| crystal | system | method | remark | result |
|---|---|---|---|---|
| isolated V⁰–Br⁰ atom pair | lowest-energy electronic solution found, vs. two non-interacting atoms | scalar-relativistic CCSD(T) | not checked against measurements | interatomic potential at 1.5 Å 11.60 eV; interatomic potential at 1.8 Å 0.374 eV |
| an isolated pair of neutral Ne and Sc atoms | lowest electronic state found, relative to the separate atoms | scalar-relativistic CCSD(T) | not checked against measurements | interatomic potential at 0.9 Å 70.48 eV; interatomic potential at 1 Å 48.23 eV; interatomic potential at 1.1 Å 32.76 eV; interatomic potential at 1.2 Å 21.79 eV; interatomic potential at 1.3 Å 14.23 eV; interatomic potential at 1.4 Å 9.191 eV |
| isolated Kr⁰–Rb⁰ atom pair | lowest-energy electronic solution found, vs. two non-interacting atoms | scalar-relativistic CCSD(T) | not checked against measurements | interatomic potential at 0.3 Å 8504.5 eV; interatomic potential at 0.35 Å 5761.6 eV; interatomic potential at 0.4 Å 3989.5 eV; interatomic potential at 0.45 Å 2873.4 eV; interatomic potential at 0.5 Å 2149.6 eV; interatomic potential at 0.6 Å 1167.6 eV |
| isolated Ca⁰–Cd⁰ atom pair | lowest-energy electronic solution found, vs. two non-interacting atoms | scalar-relativistic MP2 | not checked against measurements | interatomic potential at 2.2 Å 3.105 eV; interatomic potential at 2.4 Å 1.727 eV; interatomic potential at 2.6 Å 0.914 eV; interatomic potential at 2.8 Å 0.443 eV; interatomic potential at 3 Å 0.179 eV; interatomic potential at 3.25 Å 0.013 eV |
| an isolated pair of neutral Mo and Ir atoms | lowest electronic state found, relative to the separate atoms | scalar-relativistic PBE0 | not checked against measurements; lacks spin-orbit coupling, which matters here | interatomic potential at 1.8 Å -0.941 eV; interatomic potential at 2 Å -2.820 eV |
| isolated O⁰–F⁰ atom pair | lowest-energy electronic solution found, vs. two non-interacting atoms | scalar-relativistic ωB97M-V | not checked against measurements | interatomic potential at 0.07 Å 9411.5 eV; interatomic potential at 0.1 Å 5604.6 eV; interatomic potential at 0.125 Å 3927.9 eV; interatomic potential at 0.15 Å 2880.7 eV; interatomic potential at 0.2 Å 1716.0 eV; interatomic potential at 0.25 Å 1127.2 eV |
| an isolated pair of neutral Br and Ru atoms | lowest electronic state found, relative to the separate atoms | scalar-relativistic CCSD(T) | not checked against measurements | interatomic potential at 0.45 Å 3227.9 eV; interatomic potential at 0.5 Å 2295.8 eV; interatomic potential at 0.6 Å 1240.1 eV; interatomic potential at 0.7 Å 731.7 eV; interatomic potential at 0.8 Å 454.2 eV; interatomic potential at 0.9 Å 286.6 eV |
| isolated Na⁰–Rh⁰ atom pair | lowest-energy electronic solution found, vs. two non-interacting atoms | scalar-relativistic MP2 | not checked against measurements | interatomic potential at 0.25 Å 5641.1 eV; interatomic potential at 0.3 Å 3678.2 eV; interatomic potential at 0.35 Å 2533.5 eV; interatomic potential at 0.4 Å 1820.1 eV; interatomic potential at 0.45 Å 1327.0 eV; interatomic potential at 0.5 Å 967.4 eV |
| isolated Sc⁰–Ir⁰ atom pair | lowest-energy electronic solution found, vs. two non-interacting atoms | scalar-relativistic r2SCAN | not checked against measurements; lacks spin-orbit coupling, which matters here | interatomic potential at 1.6 Å -0.724 eV; interatomic potential at 1.8 Å -4.868 eV |
| isolated B⁰–Pb⁰ atom pair | lowest-energy electronic solution found, vs. two non-interacting atoms | scalar-relativistic MP2 | not checked against measurements; lacks spin-orbit coupling, which matters here | interatomic potential at 0.8 Å 142.5 eV; interatomic potential at 0.9 Å 88.79 eV; interatomic potential at 1 Å 56.50 eV; interatomic potential at 1.1 Å 36.28 eV; interatomic potential at 1.2 Å 23.15 eV; interatomic potential at 1.3 Å 14.51 eV |
| an isolated pair of neutral Y and Sn atoms | lowest electronic state found, relative to the separate atoms | scalar-relativistic MP2 | not checked against measurements | interatomic potential at 0.9 Å 362.5 eV; interatomic potential at 1 Å 233.2 eV; interatomic potential at 1.1 Å 155.1 eV; interatomic potential at 1.2 Å 105.2 eV; interatomic potential at 1.3 Å 71.88 eV; interatomic potential at 1.4 Å 49.16 eV |
| isolated Mn⁰–La⁰ atom pair | lowest-energy electronic solution found, vs. two non-interacting atoms | scalar-relativistic PBE0 | not checked against measurements | interatomic potential at 0.7 Å 647.4 eV; interatomic potential at 0.8 Å 387.9 eV; interatomic potential at 0.9 Å 230.4 eV; interatomic potential at 1 Å 137.6 eV; interatomic potential at 1.1 Å 83.21 eV; interatomic potential at 1.2 Å 50.51 eV |
| isolated Kr⁰–Ta⁰ atom pair | lowest-energy electronic solution found, vs. two non-interacting atoms | scalar-relativistic r2SCAN | not checked against measurements | interatomic potential at 0.35 Å 8960.1 eV; interatomic potential at 0.4 Å 6122.2 eV; interatomic potential at 0.45 Å 4318.9 eV; interatomic potential at 0.5 Å 3099.0 eV; interatomic potential at 0.6 Å 1622.9 eV; interatomic potential at 0.7 Å 910.4 eV |
| isolated O⁰–Kr⁰ atom pair | lowest-energy electronic solution found, vs. two non-interacting atoms | scalar-relativistic Hartree-Fock | not checked against measurements | interatomic potential at 1.6 Å 4.482 eV; interatomic potential at 1.8 Å 3.719 eV; interatomic potential at 2 Å 2.138 eV; interatomic potential at 2.2 Å 1.139 eV; interatomic potential at 2.4 Å 0.590 eV; interatomic potential at 2.6 Å 0.299 eV |
| isolated Mg⁰–In⁰ atom pair | lowest-energy electronic solution found, vs. two non-interacting atoms | scalar-relativistic PBE0 | not checked against measurements | interatomic potential at 0.2 Å 10550.8 eV; interatomic potential at 0.25 Å 6487.0 eV; interatomic potential at 0.3 Å 4288.1 eV; interatomic potential at 0.35 Å 2992.4 eV; interatomic potential at 0.4 Å 2132.3 eV; interatomic potential at 0.45 Å 1534.1 eV |
| isolated He⁰–Rh⁰ atom pair | lowest-energy electronic solution found, vs. two non-interacting atoms | scalar-relativistic MP2 | not checked against measurements | interatomic potential at 1.4 Å 1.251 eV; interatomic potential at 1.5 Å 0.525 eV; interatomic potential at 1.6 Å 0.173 eV; interatomic potential at 1.8 Å 0.136 eV; interatomic potential at 2 Å 0.101 eV; interatomic potential at 2.2 Å 0.253 eV |
| isolated H⁰–Ta⁰ atom pair | lowest-energy electronic solution found, vs. two non-interacting atoms | scalar-relativistic LDA | not checked against measurements; lacks spin-orbit coupling, which matters here | interatomic potential at 0.45 Å 173.3 eV; interatomic potential at 0.5 Å 127.7 eV; interatomic potential at 0.6 Å 71.34 eV; interatomic potential at 0.7 Å 41.17 eV; interatomic potential at 0.8 Å 24.09 eV; interatomic potential at 0.9 Å 13.89 eV |
| isolated Cl⁰–Tc⁰ atom pair | lowest-energy electronic solution found, vs. two non-interacting atoms | scalar-relativistic r2SCAN | not checked against measurements; r2SCAN's free Tc atom has a configuration that isn't the lowest in CCSD(T) | interatomic potential at 0.9 Å 177.9 eV; interatomic potential at 1 Å 109.4 eV; interatomic potential at 1.1 Å 69.03 eV; interatomic potential at 1.2 Å 43.57 eV; interatomic potential at 1.3 Å 27.22 eV; interatomic potential at 1.4 Å 16.43 eV |
| isolated Br⁰–Tc⁰ atom pair | lowest-energy electronic solution found, vs. two non-interacting atoms | scalar-relativistic CCSD(T) | not checked against measurements | interatomic potential at 0.45 Å 3183.2 eV; interatomic potential at 0.5 Å 2271.5 eV; interatomic potential at 0.6 Å 1219.7 eV; interatomic potential at 0.7 Å 716.6 eV; interatomic potential at 0.8 Å 446.4 eV; interatomic potential at 0.9 Å 284.5 eV |
| an isolated pair of neutral Br and Au atoms | lowest electronic state found, relative to the separate atoms | scalar-relativistic r2SCAN | not checked against measurements | interatomic potential at 0.35 Å 9449.4 eV; interatomic potential at 0.4 Å 6513.0 eV; interatomic potential at 0.45 Å 4595.0 eV; interatomic potential at 0.5 Å 3268.8 eV; interatomic potential at 0.6 Å 1731.7 eV; interatomic potential at 0.7 Å 994.0 eV |
| an isolated pair of neutral O atoms | lowest electronic state found, relative to the separate atoms | scalar-relativistic LDA | not checked against measurements | interatomic potential at 0.8 Å 11.64 eV; interatomic potential at 0.9 Å 0.430 eV; interatomic potential at 1 Å -4.871 eV; interatomic potential at 1.1 Å -7.040 eV |
| system of two uncharged Sn atoms in free space | lowest-energy electronic solution found, vs. two non-interacting atoms | scalar-relativistic MP2 | not checked against measurements | interatomic potential at 1.5 Å 30.17 eV; interatomic potential at 1.6 Å 19.10 eV; interatomic potential at 1.8 Å 6.870 eV; interatomic potential at 2 Å 1.429 eV; interatomic potential at 2.2 Å -0.839 eV; interatomic potential at 2.4 Å -1.902 eV |
| isolated S⁰–As⁰ atom pair | lowest-energy electronic solution found, vs. two non-interacting atoms | scalar-relativistic MP2 | not checked against measurements | interatomic potential at 0.9 Å 133.7 eV; interatomic potential at 1 Å 87.99 eV; interatomic potential at 1.1 Å 57.23 eV; interatomic potential at 1.2 Å 35.91 eV; interatomic potential at 1.3 Å 21.26 eV; interatomic potential at 1.4 Å 11.43 eV |
| isolated Zr⁰–Cs⁰ atom pair | lowest-energy electronic solution found, vs. two non-interacting atoms | scalar-relativistic Hartree-Fock | not checked against measurements | interatomic potential at 0.8 Å 652.0 eV; interatomic potential at 0.9 Å 424.3 eV; interatomic potential at 1 Å 287.0 eV; interatomic potential at 1.1 Å 198.5 eV; interatomic potential at 1.2 Å 139.4 eV; interatomic potential at 1.3 Å 97.82 eV |